Relaxed structures from a DFT study of interstitial Al at the Si core of the basal 30° Shockley partial in SiC (P63mc)

They can include metastable forms and reference structures, such as a clean host or a free molecule. Learned potentials proposed many of the starting structures, and made any amorphous part.

The defect in the dipole's cell (AlC448Si448, charge +1), relaxed in r2SCAN:
897
Lattice="19.1785 -20.1684 -0.681 18.2296 20.1684 0.7312 0 0 12.3107" pbc="T T T"
C 20.687 -0.318 0.017
Si 11.866 0.266 0.047
Si 20.804 -2.21 0.139
C 15.391 -0.331 0.088
C 17.274 -17.958 0.192
Si 20.837 -17.333 0.196
C 20.888 -15.442 0.249
C 20.892 -5.36 0.246
Si 19.099 -4.734 0.231
C 19.043 -2.838 0.161
C 24.421 -2.814 0.188
Si 15.487 -2.22 0.194
Si 26.205 -2.169 0.215
C 15.555 -15.435 0.285
Si 19.116 -14.81 0.26
C 19.141 -12.914 0.291
C 24.502 -12.927 0.315
Si 15.588 -12.286 0.325
Si 20.926 -12.291 0.292
C 15.593 -10.403 0.325
C 20.932 -10.399 0.304
Si 17.37 -9.773 0.303
Si 22.714 -9.766 0.325
C 17.361 -7.88 0.285
C 22.705 -7.863 0.319
Si 15.582 -7.26 0.299
Si 20.916 -7.251 0.286
C 15.56 -5.376 0.273
Si 13.78 -4.755 0.312
Si 24.468 -4.712 0.282
C 13.739 -2.862 0.276
Si 10.248 -2.317 0.337
C 13.807 -12.901 0.364
C 10.257 -10.384 0.427
C 26.288 -10.405 0.386
Si 12.038 -9.769 0.376
C 12.033 -7.89 0.356
Si 10.253 -7.281 0.418
Si 26.285 -7.218 0.394
C 10.248 -5.411 0.422
C 26.279 -5.302 0.362
Si 28.071 -9.773 0.452
C 28.066 -7.859 0.479
Si 8.478 -4.782 0.496
C 8.486 -2.905 0.536
C 31.678 -5.358 0.6
Si 29.902 -4.713 0.552
C 29.951 -2.822 0.62
Si 8.666 0.248 0.592
C 3.22 -2.845 0.666
Si 4.998 -2.22 0.651
Si 31.765 -2.199 0.697
C 5.074 -0.327 0.749
Si 3.327 0.313 0.777
Si 35.428 0.319 0.838
C 31.911 -0.302 0.851
Si 30.185 0.329 0.94
C 3.426 2.203 0.874
Si 7.05 2.787 0.939
C 8.847 2.115 0.99
C 30.207 2.238 1.026
Si 33.748 2.845 0.962
C 7.09 4.685 0.997
Si 5.304 5.337 0.965
Si 7.112 7.858 1.041
Si 10.697 5.296 1.122
Si 32.024 5.379 1.071
C 10.69 7.21 1.125
Si 28.496 2.984 1.169
C 28.5 4.836 1.161
Si 26.72 5.431 1.243
C 26.71 7.303 1.231
Si 12.472 7.851 1.207
Si 28.49 7.916 1.175
C 12.465 9.751 1.217
Si 24.925 10.405 1.228
C 24.928 12.283 1.223
C 24.99 2.248 1.332
C 12.497 4.683 1.259
C 23.183 4.753 1.321
Si 16.075 5.349 1.328
Si 21.401 5.375 1.344
C 16.053 7.244 1.284
C 21.384 7.264 1.31
Si 17.827 7.876 1.304
Si 23.151 7.902 1.285
C 17.819 9.764 1.292
C 23.149 9.779 1.266
Si 14.249 10.387 1.262
Si 19.596 10.399 1.292
C 14.255 12.287 1.283
C 19.604 12.291 1.3
Si 12.475 12.917 1.25
Si 17.828 12.914 1.309
Si 23.158 12.912 1.27
C 17.854 14.803 1.34
C 23.174 14.793 1.301
Si 16.084 15.436 1.34
Si 21.41 15.432 1.338
C 14.339 2.189 1.422
C 19.707 2.213 1.425
Si 12.522 2.786 1.354
Si 17.914 2.837 1.425
Si 23.214 2.868 1.377
C 17.866 4.725 1.358
C 16.136 17.332 1.402
Si 17.926 17.963 1.418
C 23.332 -0.301 1.533
Si 19.792 0.318 1.54
Si 25.062 0.345 1.464
C 18.007 19.858 1.496
C 18.05 -0.323 1.577
Si 14.447 0.298 1.601
C 19.934 -17.96 1.721
Si 18.171 -17.329 1.739
C 16.389 -2.847 1.734
C 21.724 -2.827 1.698
Si 18.142 -2.213 1.689
Si 23.493 -2.191 1.695
C 12.66 -0.351 1.695
C 18.217 -15.44 1.793
Si 16.451 -14.805 1.823
Si 21.794 -14.816 1.798
C 21.819 -12.917 1.829
Si 18.254 -12.291 1.835
C 18.26 -10.402 1.84
Si 20.039 -9.771 1.84
C 14.694 -7.88 1.847
C 20.029 -7.874 1.827
Si 18.246 -7.255 1.818
C 18.222 -5.367 1.782
C 23.579 -5.339 1.823
Si 16.438 -4.74 1.794
Si 21.777 -4.725 1.778
C 27.208 -2.727 1.824
Si 12.825 -2.233 1.808
C 16.472 -12.913 1.854
Si 12.928 -12.27 1.914
Si 23.607 -12.296 1.851
C 12.928 -10.395 1.906
C 23.61 -10.398 1.87
Si 14.704 -9.769 1.867
Si 25.394 -9.764 1.915
C 25.387 -7.85 1.922
Si 12.913 -7.264 1.884
Si 23.596 -7.237 1.864
C 12.893 -5.378 1.867
Si 11.112 -4.756 1.944
Si 27.193 -4.665 1.909
Si 9.364 -9.768 1.975
C 9.361 -7.895 1.962
Si 7.589 -7.272 2.022
Si 28.966 -7.233 2.037
C 7.597 -5.398 2.045
C 11.065 -2.831 1.951
C 28.975 -5.327 2.056
Si 5.838 -4.748 2.106
Si 7.664 -2.257 2.118
Si 32.587 -4.728 2.163
C 5.876 -2.855 2.164
C 32.641 -2.831 2.233
Si 2.35 -2.208 2.217
Si 29.061 -2.169 2.15
C 7.826 -0.366 2.196
Si 34.44 -2.204 2.27
C 2.422 -0.314 2.294
Si 0.672 0.318 2.317
Si 6.026 0.288 2.278
C 34.536 -0.309 2.371
Si 32.786 0.328 2.408
Si 27.643 0.544 2.36
C 6.126 2.175 2.445
Si 4.345 2.819 2.43
C 29.283 -0.297 2.469
C 32.852 2.219 2.496
C 4.395 4.713 2.488
Si 9.78 2.727 2.62
Si 31.103 2.865 2.568
C 9.791 4.645 2.626
C 31.131 4.753 2.614
Si 8.001 5.308 2.56
C 8.008 7.221 2.585
C 27.62 2.366 2.708
Si 29.382 5.427 2.692
C 29.379 7.302 2.704
Si 9.793 7.847 2.654
C 9.787 9.753 2.681
Si 11.57 10.388 2.747
Si 25.855 2.923 2.833
C 25.831 4.793 2.794
Si 13.394 5.328 2.8
Si 24.055 5.402 2.844
C 13.376 7.229 2.761
C 24.044 7.284 2.819
Si 15.154 7.865 2.811
Si 20.491 7.886 2.846
Si 25.817 7.911 2.776
C 15.145 9.757 2.807
C 20.486 9.77 2.829
C 25.815 9.781 2.758
Si 16.926 10.393 2.829
Si 22.261 10.406 2.809
C 11.57 12.296 2.774
C 16.933 12.289 2.843
C 22.268 12.292 2.811
Si 15.155 12.912 2.832
Si 20.495 12.916 2.839
C 11.606 2.136 2.896
C 22.35 2.229 2.929
Si 15.236 2.824 2.949
C 15.191 4.713 2.867
C 20.526 4.735 2.893
Si 18.742 5.362 2.89
C 18.721 7.254 2.85
C 15.182 14.804 2.864
C 20.517 14.801 2.871
Si 18.751 15.435 2.889
C 18.797 17.329 2.947
C 26.055 -0.247 3.001
C 17.036 2.205 2.974
Si 20.569 2.849 2.952
C 15.398 -0.335 3.132
C 20.691 -0.313 3.095
Si 17.141 0.31 3.09
Si 22.433 0.334 3.051
C 19.045 -2.836 3.241
Si 20.807 -2.203 3.216
C 17.274 -17.957 3.27
Si 20.839 -17.334 3.272
C 20.889 -15.443 3.327
Si 19.116 -14.81 3.337
C 15.561 -5.376 3.347
C 20.893 -5.356 3.324
Si 19.1 -4.732 3.31
C 13.74 -2.867 3.333
C 24.447 -2.789 3.264
Si 15.487 -2.223 3.26
Si 26.236 -2.124 3.288
Si 11.789 0.255 3.296
C 15.557 -15.433 3.362
C 13.808 -12.902 3.442
C 19.142 -12.914 3.369
C 24.5 -12.924 3.392
Si 15.588 -12.287 3.401
Si 20.927 -12.291 3.369
C 15.593 -10.403 3.4
C 20.932 -10.4 3.381
Si 17.37 -9.773 3.38
Si 22.714 -9.766 3.403
C 12.033 -7.89 3.434
C 17.361 -7.88 3.362
C 22.704 -7.864 3.398
Si 15.582 -7.261 3.377
Si 20.916 -7.248 3.364
C 26.282 -5.302 3.438
Si 13.781 -4.757 3.385
Si 24.478 -4.695 3.358
C 10.256 -10.384 3.505
C 26.288 -10.405 3.463
Si 12.038 -9.77 3.451
Si 28.071 -9.773 3.53
Si 10.252 -7.283 3.485
Si 26.285 -7.217 3.471
C 10.247 -5.414 3.492
C 28.066 -7.86 3.557
Si 8.475 -4.788 3.585
Si 29.898 -4.709 3.628
C 8.473 -2.916 3.647
Si 10.227 -2.315 3.598
C 31.675 -5.356 3.677
C 3.221 -2.844 3.738
C 29.941 -2.811 3.696
Si 5 -2.22 3.72
Si 31.758 -2.193 3.777
C 5.084 -0.326 3.792
Si 3.331 0.312 3.835
Si 8.592 0.263 3.841
C 31.874 -0.296 3.934
Si 35.435 0.32 3.918
C 3.429 2.202 3.949
Si 30.122 0.35 4.006
Si 7.036 2.803 4.024
Si 33.746 2.848 4.039
Si 5.3 5.342 4.043
C 8.812 2.139 4.086
C 30.211 2.24 4.107
C 7.082 4.695 4.076
Si 32.026 5.376 4.145
Si 7.111 7.858 4.119
C 10.216 -0.506 4.16
Si 28.488 2.937 4.218
C 28.491 4.809 4.24
Si 10.699 5.296 4.197
C 10.691 7.21 4.201
Si 28.489 7.915 4.249
C 12.503 4.688 4.33
Si 26.717 5.425 4.313
C 26.71 7.3 4.307
Si 12.473 7.85 4.284
C 12.465 9.751 4.295
C 23.149 9.779 4.342
Si 14.249 10.387 4.34
Si 24.925 10.406 4.304
C 24.929 12.285 4.299
Si 12.474 12.918 4.328
Si 23.158 12.912 4.345
C 24.991 2.264 4.381
Si 12.535 2.796 4.426
Si 23.217 2.871 4.442
C 17.862 4.724 4.436
C 23.181 4.756 4.396
Si 16.073 5.348 4.406
Si 21.401 5.376 4.418
C 16.051 7.244 4.362
C 21.383 7.266 4.386
Si 17.826 7.876 4.382
Si 23.152 7.902 4.36
C 17.818 9.764 4.37
Si 19.596 10.4 4.37
C 14.255 12.288 4.361
C 19.604 12.292 4.378
Si 17.829 12.914 4.387
C 17.855 14.803 4.419
C 23.174 14.794 4.374
Si 16.085 15.435 4.418
Si 21.41 15.432 4.413
Si 25.102 0.372 4.495
C 14.357 2.191 4.495
C 19.697 2.214 4.504
Si 17.908 2.836 4.504
C 16.138 17.33 4.48
Si 17.928 17.962 4.497
C 23.356 -0.289 4.588
Si 19.784 0.318 4.614
C 18.011 19.858 4.576
C 18.033 -0.322 4.655
Si 14.532 0.297 4.663
C 19.937 -17.961 4.798
Si 18.173 -17.33 4.817
C 16.379 -2.843 4.812
C 21.731 -2.821 4.772
Si 18.137 -2.211 4.765
Si 23.501 -2.177 4.763
C 12.844 -0.366 4.751
C 18.219 -15.44 4.871
Si 16.452 -14.805 4.901
Si 21.791 -14.812 4.876
C 16.472 -12.912 4.932
C 21.818 -12.914 4.907
Si 18.254 -12.29 4.912
Si 23.607 -12.296 4.93
C 18.259 -10.402 4.918
C 23.61 -10.397 4.949
Si 14.709 -9.775 4.944
Si 20.038 -9.77 4.917
C 14.705 -7.893 4.925
C 20.028 -7.873 4.904
Si 18.244 -7.254 4.895
Si 23.597 -7.234 4.939
C 12.926 -5.417 4.945
C 18.22 -5.365 4.86
C 23.582 -5.335 4.896
Si 16.433 -4.738 4.872
Si 21.781 -4.72 4.854
C 27.199 -2.732 4.901
Si 12.871 -2.26 4.882
Si 12.928 -12.269 4.989
C 12.929 -10.394 4.983
Si 25.394 -9.763 4.993
C 9.364 -7.887 5.04
C 25.388 -7.848 5
Si 12.93 -7.284 4.961
Si 11.153 -4.835 5.018
Si 27.19 -4.664 4.985
C 11.165 -3.007 5.021
Si 9.365 -9.763 5.051
Si 7.587 -7.273 5.101
Si 28.966 -7.232 5.113
C 7.589 -5.403 5.125
C 28.973 -5.327 5.131
Si 5.828 -4.754 5.184
Si 32.587 -4.729 5.238
C 5.843 -2.869 5.244
Si 7.601 -2.25 5.199
Si 29.03 -2.158 5.22
C 32.643 -2.832 5.305
Si 2.357 -2.209 5.295
Si 34.441 -2.204 5.344
C 7.614 -0.357 5.296
C 2.441 -0.314 5.371
C 34.537 -0.309 5.441
Si 0.68 0.317 5.395
Si 5.929 0.304 5.369
C 29.175 -0.27 5.503
Si 32.789 0.329 5.47
C 6.102 2.189 5.526
Si 4.335 2.832 5.51
C 32.853 2.219 5.573
Si 31.106 2.864 5.634
C 4.389 4.72 5.566
Si 8.002 5.309 5.637
Si 9.799 2.74 5.687
C 9.797 4.652 5.703
C 31.131 4.752 5.69
C 8.008 7.221 5.663
Si 9.793 7.846 5.731
C 27.591 2.376 5.76
Si 29.382 5.43 5.757
C 13.374 7.228 5.84
C 29.378 7.302 5.776
Si 25.816 7.914 5.85
C 9.787 9.753 5.759
C 25.816 9.784 5.834
Si 11.57 10.389 5.824
C 10.243 -0.515 5.899
Si 25.836 2.94 5.872
C 15.189 4.712 5.949
C 25.823 4.804 5.87
Si 13.392 5.325 5.881
Si 24.049 5.408 5.917
C 18.721 7.255 5.927
C 24.041 7.288 5.898
Si 15.153 7.864 5.889
Si 20.491 7.887 5.922
C 15.144 9.756 5.885
C 20.486 9.771 5.907
Si 16.925 10.393 5.907
Si 22.261 10.407 5.886
C 11.57 12.297 5.852
C 16.933 12.289 5.921
C 22.269 12.294 5.888
Si 15.155 12.912 5.909
Si 20.496 12.916 5.917
C 15.182 14.804 5.941
C 20.519 14.802 5.949
C 25.948 -0.276 6.04
C 11.637 2.154 5.956
C 22.347 2.231 5.997
Si 15.232 2.823 6.031
Si 20.566 2.849 6.024
C 20.526 4.736 5.968
Si 18.742 5.362 5.966
Si 18.752 15.436 5.967
C 18.801 17.33 6.025
Si 22.439 0.336 6.107
Si 27.603 0.552 6.087
C 17.034 2.206 6.058
C 15.39 -0.331 6.242
C 20.696 -0.313 6.163
Si 11.866 0.266 6.202
Si 17.137 0.311 6.186
C 17.274 -17.958 6.347
C 19.047 -2.835 6.315
C 24.431 -2.798 6.343
Si 15.486 -2.219 6.349
Si 20.81 -2.203 6.289
Si 20.837 -17.333 6.351
C 15.555 -15.435 6.44
C 20.889 -15.442 6.405
Si 19.116 -14.809 6.415
C 19.142 -12.914 6.446
Si 20.927 -12.291 6.447
C 17.361 -7.88 6.44
Si 20.917 -7.247 6.44
C 15.56 -5.376 6.427
C 20.895 -5.354 6.399
Si 19.101 -4.732 6.386
Si 24.473 -4.699 6.435
C 13.739 -2.862 6.432
Si 26.207 -2.138 6.354
C 13.807 -12.901 6.519
C 24.502 -12.927 6.47
Si 15.588 -12.287 6.48
C 15.593 -10.403 6.48
C 20.932 -10.399 6.459
C 26.288 -10.404 6.541
Si 12.038 -9.769 6.53
Si 17.37 -9.773 6.458
Si 22.714 -9.765 6.48
C 12.033 -7.889 6.512
C 22.705 -7.861 6.474
Si 15.581 -7.26 6.454
Si 26.285 -7.216 6.549
C 26.28 -5.3 6.517
Si 13.779 -4.755 6.467
Si 10.248 -2.317 6.493
C 10.257 -10.384 6.581
Si 28.071 -9.771 6.608
C 28.066 -7.857 6.634
Si 10.253 -7.281 6.572
C 10.248 -5.411 6.577
Si 8.478 -4.782 6.651
Si 29.9 -4.71 6.697
C 8.485 -2.905 6.691
Si 8.666 0.248 6.748
C 31.676 -5.355 6.754
C 3.221 -2.845 6.822
C 29.946 -2.813 6.754
Si 4.998 -2.22 6.806
Si 31.763 -2.199 6.846
C 5.074 -0.327 6.905
Si 3.327 0.312 6.934
C 31.896 -0.302 6.988
Si 30.169 0.335 7.046
Si 35.427 0.32 6.995
C 3.427 2.203 7.029
C 8.848 2.115 7.145
Si 7.05 2.787 7.094
Si 33.748 2.845 7.114
Si 5.304 5.337 7.12
C 30.199 2.237 7.177
C 7.09 4.685 7.152
Si 32.025 5.378 7.221
Si 7.112 7.859 7.197
Si 28.488 2.989 7.257
C 28.495 4.835 7.315
Si 10.697 5.296 7.278
C 10.69 7.211 7.28
Si 28.49 7.917 7.323
C 24.972 2.256 7.428
C 12.497 4.683 7.414
Si 26.718 5.439 7.378
C 16.053 7.245 7.44
C 26.709 7.308 7.384
Si 12.472 7.851 7.362
Si 23.149 7.905 7.436
C 12.465 9.752 7.373
C 17.819 9.764 7.448
C 23.148 9.781 7.42
Si 14.249 10.387 7.418
Si 19.596 10.399 7.448
Si 24.925 10.405 7.381
C 14.255 12.288 7.439
C 24.928 12.284 7.378
Si 12.475 12.918 7.405
Si 23.158 12.912 7.425
Si 12.522 2.786 7.51
Si 23.2 2.873 7.508
C 17.866 4.725 7.514
C 23.179 4.758 7.474
Si 16.075 5.349 7.483
Si 21.397 5.378 7.494
C 21.382 7.266 7.463
Si 17.827 7.876 7.46
C 19.604 12.292 7.455
Si 17.828 12.914 7.464
C 17.854 14.803 7.496
C 23.174 14.793 7.456
Si 16.083 15.436 7.496
Si 21.41 15.432 7.493
Si 25.048 0.354 7.568
C 14.339 2.189 7.578
C 19.707 2.215 7.584
Si 17.914 2.837 7.583
C 16.135 17.332 7.558
Si 17.926 17.963 7.574
C 18.05 -0.323 7.728
C 23.325 -0.295 7.675
Si 19.791 0.318 7.685
C 18.006 19.858 7.652
Si 18.142 -2.213 7.841
Si 23.496 -2.184 7.843
C 12.66 -0.351 7.85
Si 14.447 0.298 7.756
C 19.933 -17.96 7.876
Si 18.171 -17.329 7.894
C 18.217 -15.44 7.949
C 18.222 -5.367 7.936
Si 16.438 -4.74 7.948
Si 21.778 -4.722 7.932
C 16.389 -2.847 7.888
C 21.726 -2.823 7.852
Si 16.45 -14.805 7.978
Si 21.794 -14.816 7.953
C 16.472 -12.913 8.01
C 21.819 -12.917 7.984
Si 18.254 -12.291 7.99
Si 23.607 -12.296 8.007
C 18.26 -10.403 7.995
C 23.61 -10.397 8.025
Si 14.704 -9.769 8.022
Si 20.038 -9.771 7.994
C 14.694 -7.879 8.002
C 20.029 -7.874 7.98
Si 12.913 -7.263 8.039
Si 18.246 -7.255 7.972
Si 23.596 -7.234 8.018
C 12.893 -5.378 8.023
C 23.581 -5.334 7.977
C 27.21 -2.717 7.975
Si 12.825 -2.233 7.963
Si 12.93 -12.267 8.068
C 12.929 -10.393 8.061
Si 9.364 -9.767 8.129
Si 25.394 -9.763 8.07
C 9.362 -7.895 8.117
C 25.387 -7.848 8.078
Si 11.112 -4.756 8.099
Si 27.192 -4.661 8.061
C 11.065 -2.831 8.107
Si 7.589 -7.272 8.177
Si 28.966 -7.229 8.191
C 7.597 -5.398 8.201
C 28.977 -5.319 8.208
Si 5.838 -4.748 8.261
Si 32.584 -4.727 8.318
C 5.876 -2.855 8.319
Si 7.664 -2.257 8.273
Si 29.07 -2.187 8.296
C 32.634 -2.828 8.386
Si 2.349 -2.208 8.372
Si 34.436 -2.203 8.424
C 7.826 -0.366 8.351
C 2.422 -0.314 8.45
Si 6.026 0.288 8.433
Si 27.715 0.476 8.398
C 34.524 -0.308 8.523
Si 0.67 0.318 8.473
C 29.321 -0.327 8.591
Si 32.767 0.326 8.561
C 6.126 2.175 8.601
C 32.851 2.218 8.647
Si 4.345 2.82 8.586
C 4.395 4.713 8.643
Si 31.108 2.865 8.71
Si 8.001 5.308 8.715
C 8.008 7.221 8.741
C 27.591 2.405 8.82
Si 9.78 2.727 8.775
C 9.791 4.645 8.781
C 31.128 4.753 8.766
Si 29.387 5.442 8.831
Si 9.793 7.848 8.809
C 9.787 9.754 8.836
Si 25.809 3.01 8.852
C 25.818 4.832 8.947
C 13.376 7.23 8.916
C 29.378 7.309 8.854
Si 25.815 7.915 8.929
C 25.815 9.783 8.913
Si 11.57 10.389 8.902
C 11.57 12.298 8.929
C 15.191 4.712 9.023
C 20.529 4.734 9.048
Si 13.394 5.328 8.955
Si 18.743 5.361 9.045
Si 24.037 5.42 8.997
C 18.722 7.254 9.006
C 24.038 7.293 8.975
Si 15.154 7.865 8.967
Si 20.492 7.885 9.001
C 15.145 9.757 8.963
C 20.487 9.769 8.986
Si 16.925 10.393 8.985
Si 22.261 10.406 8.964
C 16.933 12.289 8.999
C 22.268 12.292 8.966
Si 15.154 12.913 8.987
Si 20.495 12.916 8.995
C 15.18 14.805 9.019
C 20.517 14.801 9.026
Si 18.75 15.435 9.044
C 26.022 -0.231 9.115
C 11.606 2.136 9.052
C 17.037 2.205 9.131
C 22.366 2.225 9.084
Si 15.236 2.824 9.105
Si 20.572 2.849 9.108
C 18.797 17.329 9.102
C 20.679 -0.317 9.244
Si 17.142 0.309 9.243
Si 22.409 0.329 9.18
C 15.399 -0.335 9.287
C 17.272 -17.957 9.424
Si 20.838 -17.333 9.427
C 19.042 -2.838 9.394
C 24.445 -2.784 9.422
Si 15.487 -2.223 9.414
Si 20.801 -2.208 9.367
Si 26.242 -2.131 9.443
C 15.555 -15.434 9.517
C 20.889 -15.443 9.482
Si 19.116 -14.81 9.492
C 19.142 -12.914 9.524
C 24.5 -12.924 9.548
Si 20.926 -12.292 9.525
C 20.932 -10.4 9.536
Si 17.37 -9.773 9.535
C 17.361 -7.88 9.516
Si 15.582 -7.261 9.532
Si 20.915 -7.251 9.517
C 15.561 -5.376 9.502
C 20.891 -5.36 9.475
Si 13.781 -4.757 9.54
Si 19.098 -4.734 9.464
Si 24.479 -4.698 9.512
C 13.74 -2.867 9.488
Si 11.789 0.255 9.451
C 13.806 -12.902 9.596
Si 15.588 -12.287 9.556
C 15.593 -10.403 9.555
C 26.288 -10.404 9.618
Si 12.039 -9.769 9.607
Si 22.713 -9.767 9.557
C 12.033 -7.889 9.589
C 22.704 -7.865 9.551
Si 10.253 -7.283 9.641
Si 26.286 -7.216 9.626
C 10.247 -5.414 9.647
C 26.283 -5.299 9.593
C 10.256 -10.383 9.66
Si 28.071 -9.771 9.685
C 28.067 -7.857 9.711
Si 8.475 -4.788 9.74
C 31.675 -5.355 9.833
Si 29.899 -4.71 9.786
C 8.473 -2.916 9.802
Si 10.227 -2.315 9.753
C 3.221 -2.844 9.894
C 29.941 -2.813 9.856
Si 5 -2.22 9.875
Si 31.754 -2.187 9.934
C 5.083 -0.326 9.948
Si 3.331 0.312 9.99
Si 8.593 0.263 9.997
C 31.855 -0.289 10.091
Si 35.428 0.32 10.071
C 3.429 2.202 10.104
Si 30.081 0.344 10.179
C 8.812 2.139 10.241
Si 7.036 2.803 10.179
Si 33.744 2.846 10.193
C 7.082 4.695 10.231
Si 5.3 5.342 10.199
C 10.217 -0.506 10.316
Al 26.902 1.38 10.342
C 30.228 2.238 10.259
Si 32.025 5.376 10.3
Si 7.111 7.858 10.274
Si 28.592 3.03 10.357
C 28.494 4.851 10.395
Si 10.699 5.296 10.352
C 10.691 7.211 10.356
Si 12.473 7.85 10.439
Si 28.49 7.919 10.405
C 25.054 2.217 10.546
C 12.503 4.688 10.485
Si 26.708 5.438 10.477
C 16.053 7.243 10.517
C 21.387 7.26 10.542
C 26.708 7.305 10.463
Si 17.827 7.875 10.538
Si 23.15 7.906 10.518
C 12.465 9.751 10.45
C 17.819 9.763 10.526
C 23.149 9.781 10.499
Si 14.249 10.387 10.495
Si 19.596 10.399 10.526
Si 24.926 10.406 10.46
C 14.254 12.288 10.516
C 19.604 12.291 10.533
C 24.929 12.285 10.455
Si 12.474 12.918 10.483
Si 17.828 12.914 10.542
Si 23.158 12.912 10.501
C 23.174 14.793 10.529
C 14.356 2.191 10.65
Si 12.535 2.796 10.581
Si 23.229 2.858 10.598
C 17.865 4.723 10.592
C 23.194 4.741 10.553
Si 16.074 5.347 10.561
Si 21.403 5.369 10.575
C 17.854 14.803 10.574
Si 16.084 15.436 10.574
Si 21.41 15.432 10.568
C 16.135 17.331 10.635
C 23.265 -0.338 10.747
Si 24.96 0.22 10.704
C 19.704 2.212 10.661
Si 17.911 2.835 10.66
Si 17.926 17.963 10.652
C 18.006 19.858 10.73
C 18.034 -0.323 10.811
Si 14.533 0.297 10.818
Si 19.783 0.317 10.77
C 21.711 -2.84 10.927
Si 18.136 -2.212 10.921
Si 23.475 -2.229 10.925
C 12.845 -0.367 10.906
C 19.936 -17.961 10.953
Si 18.171 -17.33 10.972
C 18.217 -15.44 11.026
Si 21.791 -14.812 11.031
C 18.219 -5.366 11.015
C 23.578 -5.339 11.049
Si 16.433 -4.739 11.027
Si 21.772 -4.734 11.009
C 16.378 -2.844 10.967
Si 12.871 -2.26 11.037
Si 16.45 -14.805 11.057
C 16.471 -12.912 11.088
C 21.818 -12.914 11.062
Si 12.93 -12.266 11.146
Si 18.253 -12.291 11.068
Si 23.606 -12.296 11.085
C 12.93 -10.392 11.139
C 18.259 -10.402 11.073
C 23.61 -10.397 11.103
Si 14.709 -9.774 11.1
Si 20.038 -9.771 11.072
Si 25.394 -9.763 11.148
C 14.705 -7.892 11.08
C 20.028 -7.874 11.059
Si 12.93 -7.283 11.116
Si 18.244 -7.255 11.05
Si 23.596 -7.238 11.093
C 12.927 -5.417 11.1
Si 27.192 -4.665 11.142
C 27.203 -2.727 11.063
Si 9.366 -9.764 11.209
C 9.364 -7.887 11.196
C 25.388 -7.849 11.154
Si 11.153 -4.835 11.173
C 11.166 -3.007 11.176
Si 7.588 -7.274 11.257
Si 28.966 -7.232 11.27
C 7.589 -5.403 11.281
C 28.975 -5.326 11.29
Si 5.828 -4.754 11.339
Si 32.586 -4.728 11.395
C 5.843 -2.869 11.399
Si 2.356 -2.209 11.449
Si 7.601 -2.25 11.355
Si 29.047 -2.169 11.398
C 32.64 -2.83 11.462
Si 34.439 -2.203 11.5
C 7.614 -0.357 11.451
C 2.44 -0.314 11.526
Si 0.679 0.317 11.549
Si 5.929 0.304 11.524
C 34.533 -0.308 11.596
Si 32.781 0.327 11.628
C 29.244 -0.307 11.741
C 6.101 2.189 11.681
C 32.856 2.218 11.729
Si 4.334 2.832 11.666
C 4.389 4.721 11.721
Si 9.799 2.74 11.842
Si 31.115 2.864 11.803
C 31.128 4.753 11.846
Si 8.002 5.309 11.792
C 8.008 7.221 11.819
C 9.797 4.652 11.858
Si 29.386 5.446 11.932
C 29.38 7.311 11.934
Si 9.793 7.847 11.886
C 9.787 9.753 11.914
C 27.591 2.401 11.954
C 25.82 4.816 12.03
Si 13.392 5.325 12.036
C 13.374 7.227 11.995
Si 15.153 7.864 12.044
Si 25.816 7.914 12.011
C 15.144 9.756 12.04
C 25.816 9.784 11.991
Si 11.57 10.389 11.98
Si 22.261 10.407 12.043
C 11.57 12.297 12.007
C 22.269 12.293 12.044
C 10.243 -0.515 12.055
C 11.637 2.154 12.111
Si 25.822 2.976 12.132
C 15.189 4.712 12.104
C 20.531 4.732 12.126
Si 18.744 5.36 12.122
Si 24.045 5.412 12.078
C 18.723 7.253 12.083
C 24.04 7.289 12.053
Si 20.493 7.884 12.079
C 20.487 9.769 12.062
Si 16.925 10.393 12.062
C 16.933 12.289 12.076
Si 15.154 12.912 12.065
Si 20.496 12.916 12.072
C 15.181 14.804 12.097
C 20.519 14.802 12.104
Si 18.752 15.436 12.122
C 25.922 -0.31 12.234
C 17.034 2.205 12.212
C 22.373 2.22 12.157
Si 15.232 2.822 12.186
Si 20.576 2.846 12.182
C 18.8 17.33 12.18
Si 17.138 0.31 12.343
Si 22.421 0.325 12.295
Si 27.643 0.469 12.318
